Compound & Space group & Case & Theory & Result \\
\hline
Ni2AuIn & P4/mmm & on the lattice of Pd2AuIn & AM05 & DOS near EF (about ±0.2 eV) 0.485 states/eV per atom; largest atomic spin magnetic moment 0.000 μB \\
Mo2Ag2Cu & I4mm, #107 & uniaxial strain ε = +2.4% along [001] & mBEEF & DOS near EF (about ±0.2 eV) 0.680 states/eV per atom \\
RuNi & P-3m1 & - & DFT-LDA & DOS near EF (about ±0.2 eV) 1.397 states/eV per atom; Fermi-surface average of vF 2.843 10⁵ m/s \\
La2Al3Ge & P-6m2, #187 & in the Sr2Al3Ge lattice & GGA-PBEsol & DOS near EF (about ±0.2 eV) 0.489 states/eV per atom; ħω_p (directional average) 3.446 eV; bare in-plane plasma frequency ωp,ab 3.696 eV; ωp ∥ c 2.884 eV; product of resistivity and electron mean free path, averaged over directions 20.91 10⁻¹⁶ Ω m²; basal-plane resistivity scaling figure of merit (ρ0λ) 18.30 10⁻¹⁶ Ω m² \\